Computed values

r²SCAN run on Co6Ni8Pt (R-3) finished: electric field gradient Vzz at Pt = -2.23 ×10²¹ V/m², EFG asymmetry parameter η at the Pt site = 0.00
r2SCAN + SOC run on 6-MnP4, valence-band holes (remark: The undoped crystal's own electrons and holes change the coefficient by 10 μV/K or more up to 10¹⁸ per cm³ at 600 K and up to 10¹⁹ at 900 K, and the second set's often at heavier doping and lower temperature too. Those values hang on the gap, and on giving electrons and holes the same relaxation time. r2SCAN usually makes a gap too narrow) finished: thermopower at 900 K for a doping level of 1e+18 cm⁻³ = 114 uV/K
r²SCAN run on intermetallic Hf2Co3Ir (R-3m, no. 166) finished: electric field gradient Vzz at Ir = -22.1 ×10²¹ V/m², EFG asymmetry parameter η at the Ir site = 0.00, absolute value of the nuclear quadrupole coupling constant of iridium = 436 MHz, position of the highest-frequency peak in the iridium NQR spectrum = 218 MHz
r2SCAN+rVV10 with HSE06 band edges run on TlCl (100)/BaSrTi2O6 (110) [perovskite (100)] heterojunction (remark: this method missed its lab check) finished: conduction band offset (TlCl relative to BaSrTi2O6) = 0.02 eV